Relaxed structures from a DFT study of these cases, among others:
- the reaction 1/2 Br2(g) → Br(surface) on a rearranged form of bare C54-TiSi2(001), after adsorbing 0.6 Br per nm²
- the reaction Br(g) → Br(surface) on a rearranged form of bare C54-TiSi2(001), after adsorbing 0.6 Br per nm²
- the reaction HBr(g) → Br(surface) + 1/2 H2(g) on a rearranged form of bare C54-TiSi2(001), after adsorbing 0.6 Br per nm²
- the removal of one surface atom as Ti(g) on a rearranged form of bare C54-TiSi2(001), after adsorbing 0.6 Br per nm²
- the reaction 1/2 Br2(g) → Br(surface) on a rearranged form of bare C54-TiSi2(001), after adsorbing 3.8 Br per nm²
- the reaction Br(g) → Br(surface) on a rearranged form of bare C54-TiSi2(001), after adsorbing 3.8 Br per nm²
- the reaction HBr(g) → Br(surface) + 1/2 H2(g) on a rearranged form of bare C54-TiSi2(001), after adsorbing 3.8 Br per nm²
- the removal of one surface atom as TiBr(g) on a rearranged form of bare C54-TiSi2(001), after adsorbing 3.8 Br per nm²

They can include metastable forms and reference structures, such as a clean host or a free molecule. Learned potentials proposed many of the starting structures, and made any amorphous part.

The starting surface (64 Si and 32 Ti atoms), relaxed in r2SCAN+rVV10 with the first 48 atoms held:
96
Lattice="12.5473 0 0 -1.763 12.492 0 0 0 26" pbc="T T F"
Si 4.962 0.254 2
Ti 2.242 0.781 2
Si 12.07 1.307 2
Si 9.447 1.816 2
Ti 6.727 2.342 2
Si 4.008 2.869 2
Si 1.384 3.377 2
Ti 11.212 3.904 2
Si 8.493 4.43 2
Si 5.869 4.939 2
Ti 3.15 5.465 2
Si 0.43 5.992 2
Si 10.354 6.5 2
Ti 7.634 7.027 2
Si 4.915 7.553 2
Si 2.292 8.062 2
Ti -0.428 8.588 2
Si 9.4 9.115 2
Si 6.776 9.623 2
Ti 4.057 10.15 2
Si 1.338 10.676 2
Si -1.286 11.184 2
Ti 8.542 11.711 2
Si 5.822 12.238 2
Ti 0 0 4.127
Si 9.828 0.527 4.127
Si 7.204 1.035 4.127
Ti 4.485 1.562 4.127
Si 1.765 2.088 4.127
Si 11.689 2.596 4.127
Ti 8.97 3.123 4.127
Si 6.25 3.65 4.127
Si 3.627 4.158 4.127
Ti 0.907 4.684 4.127
Si 10.735 5.211 4.127
Si 8.112 5.719 4.127
Ti 5.392 6.246 4.127
Si 2.673 6.773 4.127
Si 0.049 7.281 4.127
Ti 9.877 7.808 4.127
Si 7.158 8.334 4.127
Si 4.534 8.842 4.127
Ti 1.815 9.369 4.127
Si -0.905 9.896 4.127
Si 9.019 10.404 4.127
Ti 6.299 10.931 4.127
Si 3.58 11.457 4.127
Si 0.956 11.965 4.127
Si 8.097 1.991 6.219
Si 1.816 5.721 6.234
Ti -0.881 6.239 6.231
Si 0.866 8.361 6.242
Si 7.158 11.997 6.174
Ti 6.166 0.047 6.263
Si 3.404 0.477 6.315
Si 0.976 1.181 6.272
Ti 10.835 1.548 6.289
Si 5.488 2.614 6.293
Ti 2.787 3.109 6.329
Si 9.968 4.087 6.304
Si 4.501 5.217 6.26
Si 8.926 6.787 6.281
Si 6.335 7.287 6.284
Ti 3.612 7.822 6.256
Si 10.785 8.821 6.309
Si 5.345 9.98 6.317
Si 2.729 10.39 6.287
Si 9.755 11.434 6.294
Si 0.083 3.575 6.432
Ti 7.215 4.639 6.379
Ti 8.077 9.407 6.351
Ti -0.065 10.985 6.364
Si 12.483 0.122 8.182
Si 4.256 1.639 8.226
Si 9.319 2.666 8.274
Si 2.083 4.567 8.31
Si 4.008 6.421 8.331
Ti 1.358 7.024 8.332
Ti 8.189 12.36 8.327
Ti 6.848 1.672 8.375
Ti 4.985 4.03 8.428
Ti 9.5 5.463 8.396
Si 6.705 6.146 8.444
Si 11.254 7.512 8.393
Ti 5.726 8.622 8.438
Si 3.015 9.059 8.401
Si 0.454 9.425 8.411
Si 5.539 11.414 8.375
Si -0.453 5.032 8.492
Si 8.592 7.923 8.456
Ti 10.325 10.093 8.469
Ti 2.499 11.641 8.471
Si 7.789 9.998 9.126
Si 7.478 4.049 9.193
Si 0.044 11.57 9.185
Si 4.241 10.228 9.976

The starting surface (64 Si and 32 Ti atoms), relaxed in r2SCAN+rVV10 with the first 48 atoms held:
96
Lattice="12.5473 0 0 -1.763 12.492 0 0 0 26" pbc="T T F"
Si 4.962 0.254 2
Ti 2.242 0.781 2
Si 12.07 1.307 2
Si 9.447 1.816 2
Ti 6.727 2.342 2
Si 4.008 2.869 2
Si 1.384 3.377 2
Ti 11.212 3.904 2
Si 8.493 4.43 2
Si 5.869 4.939 2
Ti 3.15 5.465 2
Si 0.43 5.992 2
Si 10.354 6.5 2
Ti 7.634 7.027 2
Si 4.915 7.553 2
Si 2.292 8.062 2
Ti -0.428 8.588 2
Si 9.4 9.115 2
Si 6.776 9.623 2
Ti 4.057 10.15 2
Si 1.338 10.676 2
Si -1.286 11.184 2
Ti 8.542 11.711 2
Si 5.822 12.238 2
Ti 0 0 4.127
Si 9.828 0.527 4.127
Si 7.204 1.035 4.127
Ti 4.485 1.562 4.127
Si 1.765 2.088 4.127
Si 11.689 2.596 4.127
Ti 8.97 3.123 4.127
Si 6.25 3.65 4.127
Si 3.627 4.158 4.127
Ti 0.907 4.684 4.127
Si 10.735 5.211 4.127
Si 8.112 5.719 4.127
Ti 5.392 6.246 4.127
Si 2.673 6.773 4.127
Si 0.049 7.281 4.127
Ti 9.877 7.808 4.127
Si 7.158 8.334 4.127
Si 4.534 8.842 4.127
Ti 1.815 9.369 4.127
Si -0.905 9.896 4.127
Si 9.019 10.404 4.127
Ti 6.299 10.931 4.127
Si 3.58 11.457 4.127
Si 0.956 11.965 4.127
Ti 6.272 0 6.246
Ti 2.697 3.123 6.245
Ti -0.881 6.245 6.245
Ti 8.088 9.369 6.245
Si 3.536 0.58 6.292
Si 0.908 1.07 6.261
Ti 10.759 1.562 6.347
Si 8.063 2.054 6.262
Si 5.432 2.544 6.292
Si -0.04 3.703 6.29
Si 9.875 4.194 6.262
Ti 7.181 4.684 6.347
Si 4.486 5.174 6.261
Si 1.856 5.667 6.289
Si 8.93 6.825 6.292
Si 6.299 7.316 6.261
Ti 3.603 7.808 6.349
Si 0.907 8.299 6.261
Si 10.825 8.789 6.291
Si 5.351 9.949 6.289
Si 2.72 10.441 6.262
Ti 0.026 10.931 6.347
Si 9.878 11.42 6.262
Si 7.246 11.911 6.29
Si 11.291 0.036 8.392
Ti 8.609 0.733 8.387
Ti 0.36 2.388 8.389
Si 10.224 3.086 8.392
Si 7.713 3.16 8.392
Ti 5.029 3.856 8.391
Ti 9.338 5.514 8.39
Si 6.656 6.214 8.392
Si 4.142 6.282 8.39
Ti 1.453 6.981 8.388
Ti 5.754 8.636 8.386
Si 3.065 9.332 8.391
Si 0.552 9.402 8.393
Ti 10.415 10.1 8.39
Ti 2.182 11.761 8.391
Si -0.507 12.456 8.391
Si 5.857 1.176 8.468
Si 3.114 1.948 8.467
Si 2.264 4.308 8.462
Si -0.451 5.065 8.466
Si 11.251 7.423 8.467
Si 8.502 8.193 8.469
Si 7.665 10.548 8.465
Si 4.939 11.309 8.461

The surface at one coverage (1 Br, 64 Si and 32 Ti atoms), relaxed in r2SCAN+rVV10 with the first 48 atoms held:
97
Lattice="12.5473 0 0 -1.763 12.492 0 0 0 26" pbc="T T F"
Si 4.962 0.254 2
Ti 2.242 0.781 2
Si 12.07 1.307 2
Si 9.447 1.816 2
Ti 6.727 2.342 2
Si 4.008 2.869 2
Si 1.384 3.377 2
Ti 11.212 3.904 2
Si 8.493 4.43 2
Si 5.869 4.939 2
Ti 3.15 5.465 2
Si 0.43 5.992 2
Si 10.354 6.5 2
Ti 7.634 7.027 2
Si 4.915 7.553 2
Si 2.292 8.062 2
Ti -0.428 8.588 2
Si 9.4 9.115 2
Si 6.776 9.623 2
Ti 4.057 10.15 2
Si 1.338 10.676 2
Si -1.286 11.184 2
Ti 8.542 11.711 2
Si 5.822 12.238 2
Ti 0 0 4.127
Si 9.828 0.527 4.127
Si 7.204 1.035 4.127
Ti 4.485 1.562 4.127
Si 1.765 2.088 4.127
Si 11.689 2.596 4.127
Ti 8.97 3.123 4.127
Si 6.25 3.65 4.127
Si 3.627 4.158 4.127
Ti 0.907 4.684 4.127
Si 10.735 5.211 4.127
Si 8.112 5.719 4.127
Ti 5.392 6.246 4.127
Si 2.673 6.773 4.127
Si 0.049 7.281 4.127
Ti 9.877 7.808 4.127
Si 7.158 8.334 4.127
Si 4.534 8.842 4.127
Ti 1.815 9.369 4.127
Si -0.905 9.896 4.127
Si 9.019 10.404 4.127
Ti 6.299 10.931 4.127
Si 3.58 11.457 4.127
Si 0.956 11.965 4.127
Si 8.05 1.992 6.192
Si 10.034 4.174 6.243
Si 1.822 5.711 6.234
Ti -0.866 6.248 6.226
Ti 3.606 7.807 6.243
Si 0.869 8.362 6.239
Si 7.175 11.992 6.194
Ti 6.184 0.046 6.285
Si 3.412 0.481 6.325
Si 0.959 1.18 6.281
Ti 10.802 1.555 6.314
Si 5.476 2.617 6.298
Ti 2.787 3.102 6.334
Si 4.51 5.21 6.263
Si 8.926 6.79 6.264
Si 6.336 7.286 6.275
Si 10.785 8.819 6.306
Ti 8.083 9.401 6.344
Si 5.353 9.884 6.265
Si 2.72 10.386 6.291
Si 9.766 11.426 6.292
Si 0.083 3.573 6.442
Ti 7.236 4.619 6.393
Ti -0.066 10.988 6.369
Si 9.273 2.956 8.126
Si 12.446 0.129 8.192
Si 4.314 1.622 8.246
Si 2.085 4.56 8.315
Si 3.997 6.419 8.326
Ti 1.352 7.013 8.326
Si 5.34 11.224 8.25
Ti 6.911 1.753 8.409
Ti 4.989 4.028 8.435
Ti 9.519 5.518 8.402
Si 6.725 6.164 8.429
Si 11.272 7.514 8.388
Si 8.624 7.918 8.447
Ti 5.72 8.598 8.448
Si 2.999 9.04 8.378
Si 0.442 9.416 8.413
Ti 8.164 12.28 8.394
Si -0.452 5.03 8.483
Ti 10.323 10.092 8.461
Ti 2.45 11.616 8.489
Si 7.802 9.935 9.14
Si 7.468 4.106 9.234
Si 0.001 11.548 9.197
Si 4.171 10.186 9.997
Br 8.445 0.705 10.381

The surface at one coverage (1 Br, 64 Si and 32 Ti atoms), relaxed in r2SCAN+rVV10 with the first 48 atoms held:
97
Lattice="12.5473 0 0 -1.763 12.492 0 0 0 26" pbc="T T F"
Si 4.962 0.254 2
Ti 2.242 0.781 2
Si 12.07 1.307 2
Si 9.447 1.816 2
Ti 6.727 2.342 2
Si 4.008 2.869 2
Si 1.384 3.377 2
Ti 11.212 3.904 2
Si 8.493 4.43 2
Si 5.869 4.939 2
Ti 3.15 5.465 2
Si 0.43 5.992 2
Si 10.354 6.5 2
Ti 7.634 7.027 2
Si 4.915 7.553 2
Si 2.292 8.062 2
Ti -0.428 8.588 2
Si 9.4 9.115 2
Si 6.776 9.623 2
Ti 4.057 10.15 2
Si 1.338 10.676 2
Si -1.286 11.184 2
Ti 8.542 11.711 2
Si 5.822 12.238 2
Ti 0 0 4.127
Si 9.828 0.527 4.127
Si 7.204 1.035 4.127
Ti 4.485 1.562 4.127
Si 1.765 2.088 4.127
Si 11.689 2.596 4.127
Ti 8.97 3.123 4.127
Si 6.25 3.65 4.127
Si 3.627 4.158 4.127
Ti 0.907 4.684 4.127
Si 10.735 5.211 4.127
Si 8.112 5.719 4.127
Ti 5.392 6.246 4.127
Si 2.673 6.773 4.127
Si 0.049 7.281 4.127
Ti 9.877 7.808 4.127
Si 7.158 8.334 4.127
Si 4.534 8.842 4.127
Ti 1.815 9.369 4.127
Si -0.905 9.896 4.127
Si 9.019 10.404 4.127
Ti 6.299 10.931 4.127
Si 3.58 11.457 4.127
Si 0.956 11.965 4.127
Si 8.097 2.042 6.24
Si 9.754 4.234 6.223
Si 1.801 5.712 6.241
Ti 3.594 7.822 6.247
Si 7.163 12.014 6.182
Ti 6.179 0.043 6.278
Si 3.432 0.469 6.322
Si 1.004 1.12 6.267
Ti 10.84 1.556 6.288
Si 5.509 2.615 6.291
Ti 2.812 3.092 6.333
Si 0.225 3.477 6.279
Si 4.482 5.226 6.252
Ti -0.875 6.202 6.315
Si 8.914 6.824 6.269
Si 6.324 7.297 6.282
Si 0.856 8.358 6.251
Si 10.775 8.82 6.273
Ti 8.071 9.42 6.341
Si 5.334 9.917 6.274
Si 2.71 10.401 6.29
Si 9.771 11.435 6.277
Ti 7.176 4.671 6.379
Ti -0.064 10.975 6.376
Si 11.155 3.561 7.989
Si 12.491 0.119 8.182
Si 4.353 1.62 8.227
Si 2.251 4.608 8.31
Si 4.054 6.434 8.311
Ti 1.381 7.021 8.334
Si 5.439 11.253 8.268
Ti 8.197 12.296 8.35
Ti 6.968 1.773 8.395
Ti 4.967 4.024 8.413
Ti 9.435 5.516 8.401
Si 11.189 7.618 8.402
Si 8.543 7.946 8.428
Ti 5.706 8.607 8.444
Si 3.001 9.076 8.389
Si 0.44 9.424 8.448
Ti 10.297 10.098 8.444
Si 6.629 6.183 8.483
Ti 2.488 11.64 8.495
Si -0.496 5.51 8.975
Si 7.762 9.991 9.126
Si 7.428 4.155 9.163
Si 0.029 11.561 9.212
Si 4.21 10.214 9.991
Br 8.814 1.164 10.188

The surface at one coverage (6 Br, 64 Si and 32 Ti atoms), relaxed in r2SCAN+rVV10 with the first 48 atoms held:
102
Lattice="12.5473 0 0 -1.763 12.492 0 0 0 26" pbc="T T F"
Si 4.962 0.254 2
Ti 2.242 0.781 2
Si 12.07 1.307 2
Si 9.447 1.816 2
Ti 6.727 2.342 2
Si 4.008 2.869 2
Si 1.384 3.377 2
Ti 11.212 3.904 2
Si 8.493 4.43 2
Si 5.869 4.939 2
Ti 3.15 5.465 2
Si 0.43 5.992 2
Si 10.354 6.5 2
Ti 7.634 7.027 2
Si 4.915 7.553 2
Si 2.292 8.062 2
Ti -0.428 8.588 2
Si 9.4 9.115 2
Si 6.776 9.623 2
Ti 4.057 10.15 2
Si 1.338 10.676 2
Si -1.286 11.184 2
Ti 8.542 11.711 2
Si 5.822 12.238 2
Ti 0 0 4.127
Si 9.828 0.527 4.127
Si 7.204 1.035 4.127
Ti 4.485 1.562 4.127
Si 1.765 2.088 4.127
Si 11.689 2.596 4.127
Ti 8.97 3.123 4.127
Si 6.25 3.65 4.127
Si 3.627 4.158 4.127
Ti 0.907 4.684 4.127
Si 10.735 5.211 4.127
Si 8.112 5.719 4.127
Ti 5.392 6.246 4.127
Si 2.673 6.773 4.127
Si 0.049 7.281 4.127
Ti 9.877 7.808 4.127
Si 7.158 8.334 4.127
Si 4.534 8.842 4.127
Ti 1.815 9.369 4.127
Si -0.905 9.896 4.127
Si 9.019 10.404 4.127
Ti 6.299 10.931 4.127
Si 3.58 11.457 4.127
Si 0.956 11.965 4.127
Si 5.403 2.603 6.243
Si 4.474 5.205 6.243
Si 10.795 8.848 6.243
Si 9.866 11.451 6.243
Ti 6.28 0.002 6.32
Si 3.56 0.514 6.288
Si 0.925 1.048 6.288
Ti 10.752 1.558 6.319
Si 8.057 2.08 6.286
Ti 2.706 3.118 6.27
Si -0.001 3.618 6.271
Si 9.878 4.189 6.271
Ti 7.172 4.689 6.271
Si 1.82 5.727 6.287
Ti -0.876 6.248 6.32
Si 8.952 6.76 6.288
Si 6.317 7.294 6.288
Ti 3.597 7.804 6.319
Si 0.902 8.326 6.286
Ti 8.098 9.364 6.27
Si 5.391 9.864 6.271
Si 2.723 10.434 6.271
Ti 0.017 10.935 6.271
Si 7.212 11.973 6.287
Si 11.274 0.091 8.334
Si 5.759 1.473 8.335
Si 10.237 3.011 8.339
Si -0.355 4.794 8.34
Si 4.119 6.337 8.334
Si 11.151 7.719 8.335
Si 3.082 9.257 8.339
Si 5.038 11.04 8.34
Si 3.192 1.753 8.363
Si 7.66 3.307 8.362
Ti 4.941 3.905 8.375
Si 2.225 4.5 8.362
Si 6.69 6.058 8.363
Si 8.584 7.999 8.363
Si 0.505 9.553 8.362
Ti 10.334 10.151 8.375
Si 7.617 10.746 8.362
Si -0.465 12.304 8.363
Ti 8.517 0.78 8.551
Ti 0.46 2.344 8.567
Ti 9.419 5.464 8.565
Ti 1.362 7.026 8.551
Ti 5.852 8.59 8.567
Ti 2.265 11.71 8.565
Br 8.519 0.779 10.947
Br 1.363 7.023 10.947
Br 0.275 2.287 10.958
Br 9.61 5.523 10.956
Br 5.667 8.532 10.958
Br 2.454 11.769 10.956

The surface at one coverage (6 Br, 64 Si and 32 Ti atoms, net moment 1.7 μB), relaxed in r2SCAN+rVV10 with the first 48 atoms held:
102
Lattice="12.5473 0 0 -1.763 12.492 0 0 0 26" pbc="T T F"
Si 4.962 0.254 2
Ti 2.242 0.781 2
Si 12.07 1.307 2
Si 9.447 1.816 2
Ti 6.727 2.342 2
Si 4.008 2.869 2
Si 1.384 3.377 2
Ti 11.212 3.904 2
Si 8.493 4.43 2
Si 5.869 4.939 2
Ti 3.15 5.465 2
Si 0.43 5.992 2
Si 10.354 6.5 2
Ti 7.634 7.027 2
Si 4.915 7.553 2
Si 2.292 8.062 2
Ti -0.428 8.588 2
Si 9.4 9.115 2
Si 6.776 9.623 2
Ti 4.057 10.15 2
Si 1.338 10.676 2
Si -1.286 11.184 2
Ti 8.542 11.711 2
Si 5.822 12.238 2
Ti 0 0 4.127
Si 9.828 0.527 4.127
Si 7.204 1.035 4.127
Ti 4.485 1.562 4.127
Si 1.765 2.088 4.127
Si 11.689 2.596 4.127
Ti 8.97 3.123 4.127
Si 6.25 3.65 4.127
Si 3.627 4.158 4.127
Ti 0.907 4.684 4.127
Si 10.735 5.211 4.127
Si 8.112 5.719 4.127
Ti 5.392 6.246 4.127
Si 2.673 6.773 4.127
Si 0.049 7.281 4.127
Ti 9.877 7.808 4.127
Si 7.158 8.334 4.127
Si 4.534 8.842 4.127
Ti 1.815 9.369 4.127
Si -0.905 9.896 4.127
Si 9.019 10.404 4.127
Ti 6.299 10.931 4.127
Si 3.58 11.457 4.127
Si 0.956 11.965 4.127
Si 3.506 0.414 6.25
Ti -0.878 6.254 6.249
Ti 0.02 10.905 6.247
Ti 6.238 0.058 6.325
Si 1.039 0.912 6.27
Ti 10.795 1.561 6.311
Si 8.108 2.014 6.254
Si 5.456 2.63 6.271
Si -0.119 3.765 6.253
Si 9.906 4.192 6.277
Ti 7.173 4.677 6.326
Si 4.476 5.221 6.277
Si 1.802 5.731 6.261
Si 8.973 6.726 6.27
Si 6.317 7.322 6.261
Ti 3.597 7.831 6.289
Si 0.87 8.364 6.295
Si 10.817 8.818 6.313
Ti 8.092 9.347 6.283
Si 5.353 9.94 6.286
Si 2.746 10.43 6.287
Si 9.888 11.405 6.29
Si 7.219 11.97 6.259
Ti 2.704 3.095 6.355
Si 4.094 1.647 8.12
Si 0.424 2.316 8.093
Si 7.471 3.027 8.284
Si 6.692 6.164 8.33
Si 8.625 7.913 8.313
Si 7.587 10.775 8.304
Si 11.275 0.068 8.379
Si 10.023 2.987 8.356
Si 2.288 4.644 8.356
Si 4.154 6.439 8.359
Ti 1.378 7.043 8.4
Si 11.242 7.539 8.44
Si 3.1 9.235 8.35
Si 0.445 9.593 8.423
Si 5.047 11.181 8.362
Ti 8.657 0.767 8.53
Ti 5.008 3.957 8.502
Ti 5.861 8.648 8.539
Si -0.499 5.232 8.562
Ti 9.419 5.462 8.597
Ti 10.299 10.104 8.602
Ti 2.264 11.66 8.607
Si -0.327 11.959 8.579
Ti 6.031 1.249 9.695
Br 8.811 5.346 10.93
Br 5.949 8.692 10.935
Br 8.221 0.819 11.037
Br 5.271 3.416 10.986
Br 9.846 9.872 10.962
Br 2.897 12.001 11.053

The surface at one coverage (8 Br, 64 Si and 32 Ti atoms), relaxed in r2SCAN+rVV10 with the first 48 atoms held:
104
Lattice="12.5473 0 0 -1.763 12.492 0 0 0 26" pbc="T T F"
Si 4.962 0.254 2
Ti 2.242 0.781 2
Si 12.07 1.307 2
Si 9.447 1.816 2
Ti 6.727 2.342 2
Si 4.008 2.869 2
Si 1.384 3.377 2
Ti 11.212 3.904 2
Si 8.493 4.43 2
Si 5.869 4.939 2
Ti 3.15 5.465 2
Si 0.43 5.992 2
Si 10.354 6.5 2
Ti 7.634 7.027 2
Si 4.915 7.553 2
Si 2.292 8.062 2
Ti -0.428 8.588 2
Si 9.4 9.115 2
Si 6.776 9.623 2
Ti 4.057 10.15 2
Si 1.338 10.676 2
Si -1.286 11.184 2
Ti 8.542 11.711 2
Si 5.822 12.238 2
Ti 0 0 4.127
Si 9.828 0.527 4.127
Si 7.204 1.035 4.127
Ti 4.485 1.562 4.127
Si 1.765 2.088 4.127
Si 11.689 2.596 4.127
Ti 8.97 3.123 4.127
Si 6.25 3.65 4.127
Si 3.627 4.158 4.127
Ti 0.907 4.684 4.127
Si 10.735 5.211 4.127
Si 8.112 5.719 4.127
Ti 5.392 6.246 4.127
Si 2.673 6.773 4.127
Si 0.049 7.281 4.127
Ti 9.877 7.808 4.127
Si 7.158 8.334 4.127
Si 4.534 8.842 4.127
Ti 1.815 9.369 4.127
Si -0.905 9.896 4.127
Si 9.019 10.404 4.127
Ti 6.299 10.931 4.127
Si 3.58 11.457 4.127
Si 0.956 11.965 4.127
Ti 6.274 0 6.295
Si 3.576 0.505 6.271
Si 0.909 1.057 6.271
Ti 10.759 1.562 6.296
Si 8.061 2.066 6.271
Si 5.394 2.618 6.271
Ti 2.696 3.123 6.296
Si -0.002 3.628 6.271
Si 9.878 4.18 6.271
Ti 7.181 4.685 6.296
Si 4.483 5.189 6.271
Si 1.816 5.741 6.271
Ti -0.881 6.246 6.295
Si 8.968 6.751 6.271
Si 6.301 7.303 6.271
Ti 3.603 7.808 6.296
Si 0.906 8.312 6.271
Si 10.786 8.864 6.271
Ti 8.088 9.369 6.296
Si 5.39 9.874 6.271
Si 2.723 10.426 6.271
Ti 0.026 10.93 6.296
Si 9.875 11.435 6.271
Si 7.208 11.987 6.271
Si 11.264 0.13 8.338
Si 5.769 1.43 8.337
Si 3.2 1.692 8.337
Si 10.254 2.994 8.338
Si 7.685 3.253 8.338
Si 2.192 4.554 8.337
Si -0.377 4.816 8.338
Si 6.676 6.116 8.338
Si 4.108 6.376 8.338
Si 11.161 7.676 8.338
Si 8.592 7.938 8.337
Si 3.099 9.239 8.338
Si 0.53 9.499 8.338
Si 7.585 10.8 8.337
Si 5.016 11.062 8.337
Si -0.479 12.361 8.338
Ti 8.517 0.781 8.556
Ti 0.454 2.342 8.556
Ti 4.939 3.904 8.557
Ti 9.423 5.465 8.556
Ti 1.361 7.027 8.556
Ti 5.845 8.588 8.556
Ti 10.331 10.15 8.556
Ti 2.268 11.711 8.557
Br 8.502 0.777 10.946
Br 0.458 2.344 10.946
Br 4.937 3.902 10.947
Br 9.421 5.469 10.947
Br 1.365 7.026 10.946
Br 5.85 8.591 10.946
Br 10.33 10.148 10.946
Br 2.268 11.712 10.947

The surface at one coverage (12 Br, 64 Si and 32 Ti atoms), relaxed in r2SCAN+rVV10 with the first 48 atoms held:
108
Lattice="12.5473 0 0 -1.763 12.492 0 0 0 26" pbc="T T F"
Si 4.962 0.254 2
Ti 2.242 0.781 2
Si 12.07 1.307 2
Si 9.447 1.816 2
Ti 6.727 2.342 2
Si 4.008 2.869 2
Si 1.384 3.377 2
Ti 11.212 3.904 2
Si 8.493 4.43 2
Si 5.869 4.939 2
Ti 3.15 5.465 2
Si 0.43 5.992 2
Si 10.354 6.5 2
Ti 7.634 7.027 2
Si 4.915 7.553 2
Si 2.292 8.062 2
Ti -0.428 8.588 2
Si 9.4 9.115 2
Si 6.776 9.623 2
Ti 4.057 10.15 2
Si 1.338 10.676 2
Si -1.286 11.184 2
Ti 8.542 11.711 2
Si 5.822 12.238 2
Ti 0 0 4.127
Si 9.828 0.527 4.127
Si 7.204 1.035 4.127
Ti 4.485 1.562 4.127
Si 1.765 2.088 4.127
Si 11.689 2.596 4.127
Ti 8.97 3.123 4.127
Si 6.25 3.65 4.127
Si 3.627 4.158 4.127
Ti 0.907 4.684 4.127
Si 10.735 5.211 4.127
Si 8.112 5.719 4.127
Ti 5.392 6.246 4.127
Si 2.673 6.773 4.127
Si 0.049 7.281 4.127
Ti 9.877 7.808 4.127
Si 7.158 8.334 4.127
Si 4.534 8.842 4.127
Ti 1.815 9.369 4.127
Si -0.905 9.896 4.127
Si 9.019 10.404 4.127
Ti 6.299 10.931 4.127
Si 3.58 11.457 4.127
Si 0.956 11.965 4.127
Si 8.065 2.054 6.25
Ti 2.727 3.058 6.249
Si 9.879 4.204 6.234
Si 6.312 7.28 6.246
Si 5.545 9.817 6.203
Si 2.499 10.62 6.222
Si 9.844 11.449 6.247
Si 0.94 1.058 6.26
Ti 10.75 1.575 6.282
Si 5.411 2.61 6.252
Si 0.003 3.621 6.264
Ti 7.187 4.68 6.286
Si 4.473 5.198 6.263
Ti 11.659 6.246 6.307
Si 8.95 6.759 6.253
Ti 3.624 7.822 6.312
Si 0.992 8.248 6.321
Si 10.805 8.846 6.269
Ti 8.106 9.373 6.334
Ti -0.039 10.945 6.315
Si 7.222 11.99 6.29
Si 3.56 0.492 6.423
Si 1.828 5.686 6.352
Ti 4.548 12.42 6.355
Si 3.935 10.019 7.886
Si 11.344 0.157 8.287
Si 5.794 1.454 8.32
Si 10.306 3.083 8.285
Si 7.709 3.249 8.291
Si -0.367 4.819 8.305
Si 6.606 6.091 8.301
Si 4.004 6.376 8.314
Si 8.584 7.936 8.333
Si 0.256 9.344 8.272
Si 2.292 4.307 8.397
Si 7.645 10.801 8.414
Si -0.411 12.36 8.44
Ti 8.705 0.885 8.518
Si 3.101 1.887 8.545
Ti 0.45 2.339 8.519
Ti 4.935 3.897 8.499
Ti 9.331 5.447 8.516
Si 11.07 7.604 8.459
Ti 5.888 8.51 8.526
Ti 10.32 10.162 8.53
Ti 1.273 6.822 8.678
Si 5.293 11.468 9.015
Br 1.839 9.116 10.009
Br 8.66 9.734 10.601
Br -0.806 11.287 10.609
Ti 2.721 3.22 10.748
Br -0.839 6.937 10.654
Br 8.624 5.187 10.833
Br 5.331 8.189 10.848
Br 9.255 1.127 10.873
Br 0.215 2.592 11.016
Br 5.189 4.022 10.984
Br 4.347 11.77 11.036
Br 2.175 5.672 11.219
Br 3.269 1.357 12.15
